First-principles data

- low-density a-InGaZnO$_{4}$ model with ρ = 5.24 g·cm⁻³, O atom (bonded to 2 Ga and 1 Zn; 2.56 Å from the defect) at an O vacancy holding one H (charge -1; as H on metal; the missing O was bonded to 1 Ga and 2 Zn; nearest metals Zn at 1.3 Å, Zn at 1.6 Å, Ga at 1.7 Å, In at 3.1 Å and Zn at 3.5 Å): r2SCAN (remark: such values missed their lab check; a learned potential made the glass; metals trap two of the electrons, and in HSE06 such forms are almost never as stable as charge +1) ¹⁷O quadrupole coupling C_Q (eQV_zz/h) 5.39 MHz, EFG tensor asymmetry 0.58